Simulation summary

## α-cristobalite SiO2(101) with a single-silanol density of 4.9 nm⁻², band of the O-H stretch of weakly hydrogen-bonded OH bonded to Si (one mode per cell) at the reacting site before the step O-MoCl4* + H2O → O-MoCl3(OH)* + HCl (earlier: MoCl5 binds at O-H and loses Cl as HCl), 1.6 nm² cell
rev-vdW-DF2 results
remark: not checked against measurements
infrared intensity (per cell, field normal to the surface): 5.8 km/mol

## hydrogen-covered (100) face of Si0.5Ge0.5 (2×1 phase, one H bound to each dimer atom), band of the Ge-H stretch of GeH bonded to three Si (one mode per cell) at the reacting site before the step Si-H* + Hf(NEtMe)4 → Si-Hf(NEtMe)3* + HNEtMe, 1.2 nm² cell
rev-vdW-DF2 results
remark: not checked against measurements; one random arrangement of the alloy
infrared intensity (per cell, field normal to the surface): 31 km/mol

## Si(100)-(2×1):H with one H bonded to each Si of every dimer, band of the C-C stretch of CH2 bonded to C and Si (mixed with the C-C stretch of CH3 bonded to C; rock of CH3 bonded to C; the lower in wavenumber of 2 such; one mode per cell) at the reacting site after the step Si-H* + Si(nPr)Cl3 → Si-Si(nPr)Cl2* + HCl, 1.2 nm² cell
DFT (PBEsol) results
remark: not checked against measurements; the product may have lower forms; rough, from few k-points
infrared intensity (per cell, summed over both in-plane directions): 0.4 km/mol

## clean β-Si3N4(0001) surface, band of the C-H stretch of CH3 bonded to two Si (the highest in wavenumber of 3 such; one mode per cell) at the reacting site after the step SiMe3(NMe2) → SiMe3* + NMe2*, 1.5 nm² cell
DFT (PBEsol) results
remark: not checked against measurements; the product may have lower forms
infrared intensity (per cell, field normal to the surface): 0.9 km/mol

## one-third dissociated H2S monolayer on zinc-blende ZnS(110) (one molecule per surface Zn, fragments SH and H), band of the rock of CH3 bonded to Si (the highest in wavenumber of 3 such; 3 modes per cell) at the reacting site after the step S-H* + SiMe3(NMe2) → S-SiMe3* + HNMe2, 1.2 nm² cell
r2SCAN+rVV10 results
remark: not checked against measurements; the product may have lower forms
infrared intensity (per cell, field normal to the surface): 85 km/mol

## a-InGaZnO4 terminated by OH at an areal density of 6.9 nm⁻², band of the bend of OH bonded to Ga and W (the 3rd highest in wavenumber of 3 such; one mode per cell) at the reacting site after the step O-WF5* + H2O → O-WF4(OH)* + HF (earlier: WF6 binds at O-H and loses F as HF), 1.2 nm² cell
rev-vdW-DF2 results
remark: not checked against measurements; one small patch, and a learned potential made the glass; the product may have lower forms
infrared intensity (per cell, field normal to the surface): 11 km/mol

## bare (0001)-oriented Ru, band of the rock of CH3 bonded to three Ru (the higher in wavenumber of 2 such; one mode per cell) at the reacting site after the step AlMe2(OiPr) → AlMe(OiPr)* + Me*, 1.0 nm² cell
r2SCAN+rVV10 results
remark: not checked against measurements; the product may have lower forms
infrared intensity (per cell, field normal to the surface): 0.1 km/mol

## hydroxylated m-HfO2(-111) surface (OH coverage: 2.3 nm⁻² terminal, 2.3 nm⁻² bridging), band of the bend of OH bonded to two Hf (the higher in wavenumber of 2 such; one mode per cell) at the reacting site before the step O-H* + AlMe3 → O-AlMe2* + CH4, 1.3 nm² cell
DFT (PBEsol) results
remark: not checked against measurements
infrared intensity (per cell, field normal to the surface): 0.0 km/mol

## bare (111)-oriented Rh, band of the C-H stretch of CH bonded to two C and Co (5 modes per cell) at the reacting site after the step CoCp(CO)2 → Co(C5H5)(CO)* + CO*, 1.0 nm² cell
rev-vdW-DF2 results
remark: not checked against measurements; the product may have lower forms
infrared intensity (per cell, field normal to the surface): 0.3 km/mol

## (10-10) surface of AlN with one NH2 group bonded to each outermost aluminum and one hydrogen atom to each outermost nitrogen, band of the rock of NH2 bonded to Al and Hf (mixed with the antisymmetric Al-N stretch of NH bonded to three Al; one mode per cell) at the reacting site after the step N-H* + N-Hf(NH2)3* → (N)2Hf(NH2)2* + NH3 (earlier: HfCl4 binds at N-H and loses Cl as HCl, then NH3 replaces the grafted group's Cl with NH2, releasing HCl (three times)), 0.9 nm² cell
rev-vdW-DF2 results
remark: not checked against measurements; the product may have lower forms
infrared intensity (per cell, field normal to the surface): 0.0 km/mol

## clean GaAs(110), band of the Ga-Cl stretch of Cl bonded to Ga (one mode per cell) at the reacting site after the step MoO2Cl2 → MoO2Cl* + Cl*, 1.4 nm² cell
DFT (PBEsol) results
remark: not checked against measurements; the product may have lower forms
infrared intensity (per cell, field normal to the surface): 5.9 km/mol

## O-terminated TiN(111) (a full O layer at the next N sites) with H on 1/3 of the O atoms, band of the symmetric Ti-O stretch of OH bonded to three Ti (mixed with the symmetric Ti-O stretch of O bonded to three Ti; the lower in wavenumber of 2 such; one mode per cell), 0.9 nm² cell
rev-vdW-DF2 results
remark: not checked against measurements; an idealized termination
infrared intensity (per cell, field normal to the surface): 0.6 km/mol

## bare Mo(110), band of the antisymmetric C-H stretch of CH3 bonded to Al and Mo (one mode per cell) at the reacting site after the step AlMe3 → AlMe2* + Me*, 1.1 nm² cell
r2SCAN+rVV10 results
remark: not checked against measurements; the product may have lower forms
infrared intensity (per cell, field normal to the surface): 0.0 km/mol

## hydroxyl-terminated hexagonal La2O3(0001) with a surface OH density of 10.0 nm⁻², band of the antisymmetric C-H stretch of CH3 bonded to Si (6 modes per cell) at the reacting site after the step O-H* + SiMe3(NMe2) → O-SiMe3* + HNMe2, 1.2 nm² cell
rev-vdW-DF2 results
remark: not checked against measurements; one of several forms of this termination; the product may have lower forms
infrared intensity (per cell, field normal to the surface): 32 km/mol

## hydroxylated (0001) surface of α-Al2O3 at a bridging OH coverage of 15.3 nm⁻², band of the bend of OH bonded to two Al (the 2nd highest in wavenumber of 4 such; 2 modes per cell) at the reacting site before the step Ru(chd)(CO)3 → Ru(chd)(CO)2* + CO (chd = 1,3-cyclohexadiene), 1.4 nm² cell
DFT (PBEsol) results
remark: not checked against measurements; rough, from few k-points
infrared intensity (per cell, summed over both in-plane directions): 260 km/mol

## bare (111)-oriented Ir, band of the C-H stretch of CH bonded to two C and Pt (2 modes per cell) at the reacting site after the step Pt(MeCp)Me3 → Pt(MeCp)Me2* + Me*, 1.0 nm² cell
rev-vdW-DF2 results
remark: not checked against measurements; other bonds also changed, which the equation doesn't show; the product may have lower forms
infrared intensity (per cell, field normal to the surface): 1.6 km/mol